Computed values

Task: estimate the DD-PBE0 on HSE06 geometries result for a substitutional cadmium impurity at the silicon site in beta-Si₃N₄ (charge -1, spin 1/2, about Cs symmetry, nucleus: N with 3 Si at 1.74 to 1.77 Å, 2.87 Å from the atom with the most spin, mean of 2 alike).
Answer: ¹⁴N Fermi contact hyperfine constant 4.38 MHz, dipolar hyperfine coupling T of ¹⁴N (A∥ = A_iso + 2T) 3.71 MHz, CQ(¹⁴N) -1.71 MHz and site spin magnetisation (Voronoi-cell integration) 0.063 electrons